First-principles data

Ti4Pt4In2BiSb (I-4), uniaxially strained by +4.5% along [110], zero transverse strain; r2SCAN; strain-induced change in total energy: 25.71 meV atom⁻¹; uniaxial stress (tension positive): 8.709 GPa
Ga2NAs (P3m1), (11-20)-plane biaxial strain: +1.5%; N12; strain-induced change in total energy: 3.373 meV atom⁻¹; average in-plane normal stress (+ tensile, − compressive): 2.447 GPa
ilmenite-type ZnGeO3, (0001)-plane biaxial strain: +2.4%; PBEsol; strain-induced change in total energy: 15.10 meV atom⁻¹; average in-plane normal stress (+ tensile, − compressive): 9.905 GPa
Y3Ru2In (P4/mmm), (110)-plane biaxial strain: +1%; SevenNet-l3i5 (machine-learned potential); strain-induced change in total energy: 0.935 meV atom⁻¹; average in-plane normal stress (+ tensile, − compressive): 0.656 GPa
RbAsCl3F (P1), (001)-plane biaxial strain: -1.5%; SevenNet-l3i5 (machine-learned potential) (remark: doubtful: it relaxed to a cell whose proportions differ from the given one's by over 8%); strain-induced change in total energy: 0.543 meV atom⁻¹; average in-plane normal stress (+ tensile, − compressive): -0.192 GPa
Sr2Mg2PdPtSi4 (C222), +1.5% biaxial strain in the (100) plane; PET-OMat-S (machine-learned potential); strain-induced change in total energy: 4.150 meV atom⁻¹; average in-plane normal stress (+ tensile, − compressive): 2.244 GPa
MgBe2SeS2 (Cc), ε_[001] = +2.4%, uniaxial; PBEsol; strain-induced change in total energy: 2.985 meV atom⁻¹; uniaxial stress (tension positive): 2.280 GPa
InGaTe3 (Cmc2_1), ε_[100] = +3%, uniaxial; r2SCAN+rVV10; strain-induced change in total energy: 4.941 meV atom⁻¹; uniaxial stress (tension positive): 1.586 GPa
zircon-type YVO4, ε_[001] = +1.5%, uniaxial; r2SCAN; strain-induced change in total energy: 2.288 meV atom⁻¹; uniaxial stress (tension positive): 3.763 GPa
TaRhNi4 (F-43m), (001) biaxial strain, ε_∥ = +1.5%, ε_⊥ = 0; PBEsol (remark: doubtful: two programs disagree under PBEsol); strain-induced change in total energy: 9.720 meV atom⁻¹
CsInW2O8 (P-3m1), (10-10)-plane biaxial strain: -3%; PBEsol; strain-induced change in total energy: 5.630 meV atom⁻¹; average in-plane normal stress (+ tensile, − compressive): -1.539 GPa
fluorite-type SrCl2 (Fm-3m), ε_[110] = -2.4%, uniaxial; rev-vdW-DF2; strain-induced change in total energy: 1.663 meV atom⁻¹; uniaxial stress (tension positive): -0.757 GPa
Mg5S4Te (I-4m2), (001)-plane biaxial strain: +1%; LDA; strain-induced change in total energy: 0.473 meV atom⁻¹; average in-plane normal stress (+ tensile, − compressive): 0.410 GPa
Ta2Si3C5 (P3m1), ε_[0001] = -0.75%, uniaxial; SevenNet-l3i5 (machine-learned potential); strain-induced change in total energy: 0.642 meV atom⁻¹; uniaxial stress (tension positive): -2.299 GPa
MgCd3S4 (P-43m), -0.8% biaxial strain in the (001) plane; PBEsol; strain-induced change in total energy: 0.471 meV atom⁻¹; average in-plane normal stress (+ tensile, − compressive): -0.394 GPa
Lu4Ir2AgAuC2 (I4/mmm), +2.25% shear strain between [100] and [001]; MACE-MPA-0 (machine-learned potential); strain-induced change in total energy: 1.042 meV atom⁻¹; shear stress: 0.820 GPa
GaAlB3N5 (R3m), (0001)-plane biaxial strain: +0.75%; r2SCAN; strain-induced change in total energy: 1.739 meV atom⁻¹; average in-plane normal stress (+ tensile, − compressive): 4.661 GPa
La3LuO6 (P3m1), ε_[0001] = +2.4%, uniaxial; PET-OMat-S (machine-learned potential); strain-induced change in total energy: 2.443 meV atom⁻¹; uniaxial stress (tension positive): 2.150 GPa
zinc-blende AlSb, (110) biaxial strain, ε_∥ = +1.5%, ε_⊥ = 0; r2SCAN; strain-induced change in total energy: 5.447 meV atom⁻¹; average in-plane normal stress (+ tensile, − compressive): 1.914 GPa
Sr3PbSe4 (P4/mmm), (001) biaxial strain, ε_∥ = +1%, ε_⊥ = 0; r2SCAN; strain-induced change in total energy: 2.287 meV atom⁻¹; average in-plane normal stress (+ tensile, − compressive): 1.163 GPa
BaSr3Zn2 (P4mm), ε_[001] = +2%, uniaxial; SevenNet-0 (machine-learned potential); strain-induced change in total energy: 1.213 meV atom⁻¹; uniaxial stress (tension positive): 0.528 GPa
ZrNbV4 (F-43m), ε_[111] = +1%, uniaxial; PET-OMAD-S (machine-learned potential); strain-induced change in total energy: 0.121 meV atom⁻¹; uniaxial stress (tension positive): 0.347 GPa
c-Zr3N4, (001) biaxial strain, ε_∥ = +2%, ε_⊥ = 0; r2SCAN; strain-induced change in total energy: 11.23 meV atom⁻¹; average in-plane normal stress (+ tensile, − compressive): 7.383 GPa
Ga3AlAs2Sb2 (P3m1), (11-20)-plane biaxial strain: -3%; optPBE-vdW; strain-induced change in total energy: 16.88 meV atom⁻¹; average in-plane normal stress (+ tensile, − compressive): -3.381 GPa